{"compound": "LiEu4(CN2)3I3(11-21)", "space_group": "P6_3/mmc, #194", "system": "top layer N, then Eu2I, from the bulk band edges", "method": "r²SCAN", "EA [eV]": 1.86}
{"compound": "SrHfO3", "space_group": "Cmcm", "system": "(001) surface, ending in O over Hf2O2, from the bulk band edges", "method": "HSE06", "EA [eV]": 0.94}
{"compound": "ordered ZnSe0.25S0.75(100)", "space_group": "P-43m, #215", "system": "top layer a half layer of Zn, then SeS, from the bulk band edges", "method": "HSE06", "EA [eV]": 3.10}
{"compound": "La2MgRuO6(10-11)", "space_group": "R-3, #148", "system": "top layer O, then LaO, O and Ru, from the bulk band edges", "method": "HSE06", "EA [eV]": 2.14}
{"compound": "Sr3Fe2O5(101)", "space_group": "Immm, #71", "system": "top layer a half layer of Sr, then Sr and O, from the bulk band edges", "method": "HSE06", "EA [eV]": 0.20}
{"compound": "ZrMoO5", "space_group": "C2/c", "system": "(001) surface, ending in half a plane of Zr over O, from the bulk band edges", "method": "r²SCAN", "EA [eV]": 5.56}
{"compound": "chalcopyrite ZnGeAs2(001)", "system": "top layer a half layer of As, then ZnGe, from the bulk band edges", "method": "HSE06", "EA [eV]": 4.25, "expt.": "ZnGeAs2 (chalcopyrite, I-42d): electron affinity 4.2 eV"}
{"compound": "Cu2CdSnSeS3(010)", "space_group": "Cm, #8", "system": "top layer CuS, then CdSnSeS, from the bulk band edges", "method": "HSE06", "EA [eV]": 5.20}